{"formula": "Ce2 In1 Ni2", "sg": "P4/mbm, #127", "xc": "r²SCAN", "Drude plasma frequency [eV]": 2.60, "Fermi velocity vF (rms) [×10⁵ m/s]": 2.04, "bulk resistivity × electron mean free path [×10⁻¹⁶ Ω m²]": 15.6, "ωp,min [eV]": 2.40, "ħω_p (max) [eV]": 2.96, "resistivity scaling figure of merit ρλ for the best axis [×10⁻¹⁶ Ω m²]": 12.5}
{"formula": "LiBa4U3O12", "sg": "Im-3m", "xc": "r²SCAN+U", "computed SOC-corrected band gap [eV]": 2.06}
{"formula": "Ra2Ca2Bi2O", "sg": "I4/mmm", "xc": "r²SCAN+rVV10", "V/N [A^3/atom]": 32.6}
{"formula": "Cu5 K2 Te5", "sg": "Cmcm, #63", "xc": "r²SCAN+rVV10", "⟨q_Bader⟩(K) [e]": 0.80, "⟨q_Bader⟩(Cu) [e]": 0.22, "⟨q_Bader⟩(Te) [e]": -0.53}